Computed values

crystal, space group, system, functional, remark, result, measured
SrZrO3, Cmcm, +1.8% shear strain between [100] and [001], HSE06+BSE, -, refractive index at 589 nm with excitons 2.166, -
XeF4, I4/m, -, PET-MAD-S 1.6+D3(BJ) (machine-learned potential), -, energy of formation -0.7 eV/atom, "XeF4 (monoclinic, P21/c): formation enthalpy -251 kJ/mol"
Co2Te, Cmcm, -, HSE06 hybrid DFT, doubtful: it includes the strain energy of another functional's geometry, energy of formation -0.1 eV/atom, -
RePd6Au2, C2/m, -, MACE-MPA-0 (machine-learned potential), -, bulk modulus 176 GPa, -
Ag3Ga2InSeS5, P1, -, HSE06 hybrid DFT, -, calculated smallest direct gap 1.883 eV, -
V2W5, C2/m, -, MACE-MPA-0 (machine-learned potential), -, shear modulus (Hill average) 112.9 GPa; Young's modulus (Hill average) 303.3 GPa; Poisson's ratio (Hill average) 0.343; longitudinal speed of sound in a polycrystal 5.481 km/s; transverse speed of sound in a polycrystal 2.680 km/s; elastic Debye temperature 360.2 K, -
SbAsTe3, C2/m, -, DFT-LDA, -, volume 29 Å³/atom, -
IrCo2NiSi4, Pmmm, -, PBEsol+DMFT, -, largest lasting moment of a d shell in the paramagnet 0.142 μB; largest instantaneous moment of a d shell 1.335 μB; mass enhancement of the quasiparticles 1.244, -
CrTiSiC3, P3m1, -, r2SCAN meta-GGA, -, density of states within about 0.2 eV of the Fermi level 0.199 states/eV per atom; spin polarisation near the Fermi level 92.38 %; shear modulus (Hill average) 44.43 GPa; Young's modulus (Hill average) 123.6 GPa; elastic constant C11 339.7 GPa; elastic constant C12 131.0 GPa, -
Mg2YAsO6, R3, -, SevenNet-l3i5 (machine-learned potential), -, lowest optical phonon at the zone centre (negative if imaginary) 160.3 cm⁻¹, -
Mg4Zn3CdSe8, C2, +3% uniaxial strain along [001], HSE06 hybrid DFT, -, calculated band gap 2.7 eV, -
Hf2N, P42/mnm, -, r2SCAN meta-GGA, -, volume 15 Å³/atom, -